Calculated properties

Zn at the Σ9 symmetric tilt grain boundary with [1-10] tilt axis and (221) habit plane in fcc Rh, one solute per 0.87 nm² of GB, occupying the Rh site that is most compressed; r²SCAN (remark: this method missed its lab check); energy of the segregated solute minus that of the solute on a substitutional site in bulk Rh -0.06 eV